Within GGA-PBEsol, the Mn_Al defect in zinc blende AlN (site fraction 1/27) is found to have a total spin moment m_s of the cell of 4 μB and a highest spin moment of any atom of 3.085 μB. Within rVV10, a 2D form of Br4 In1 O1 Ta1 in No. 5 (1 ML) is found to have a formation enthalpy of -1.46 eV/atom. The As_O defect (site 5 of 5) in Ba2 Cl2 Ni1 O10 Te4 in No. 2 (site fraction 1/20) was studied in r²SCAN, where its total spin moment m_s of the cell equals 3 μB and its highest spin moment of any atom equals 1.645 μB. Within DFT-LDA, the (110) surface plane of La1 Pd1 Si1 in No. 109 (12.0 Å thick film) is found to have a WF of 3.82 eV. Within r²SCAN, the Co_Mo defect in La2 Mo1 O6 in No. 142 (site fraction 1/4) is found to have a total spin moment m_s of the cell of 3 μB and a highest spin moment of any atom of 1.721 μB. Within r²SCAN, the (11-20) surface plane of F6 Li2 Pb1 in No. 162 (10.1 Å thick film) is found to have a VBM depth below vacuum of 8.12 eV. FeNi3P2 in C2/c was studied in r²SCAN, where its minimum nearest-neighbour distance equals 2.134 Å. The (10-11) surface plane of Pd3 S2 in No. 155 (8.7 Å thick film) was studied in r2SCAN+rVV10, where its WF equals 4.91 eV. The (001) surface plane of Br2 I2 In2 Sn1 in No. 12 (15.0 Å thick film) was studied in r2SCAN+rVV10+SOC (remark: doubtful: it includes the strain energy of another functional's geometry), where its γ_surf equals 0.18 J/m2. Within mBEEF, Co1 Mg1 Zn11 in No. 2 is found to have an average DOS within approximately ±0.4 eV of the Fermi level of 0.326 states/eV per atom. The (110) surface plane of Np1 Sb2 Y1 in No. 123 (6.1 Å thick film) was studied in DFT-LDA, where its WF equals 4.32 eV. The Va_Rh^{×} defect (site 2 of 4) in Pt3 Rh8 in No. 12 (Rh-rich limit, 33-atom supercell) was studied in MS1 (remark: doubtful: it includes the strain energy of another functional's geometry), where its formation energy equals 1.55 eV.